First-principles data

At the optPBE-vdW level, KAg2PTe4 (space group I-42m) shows a volume of 33 Å³ per atom.
According to LDA, BaIrRhO6 (space group P312) has a density of states within about 0.2 eV of the Fermi level of 0.666 states/eV per atom.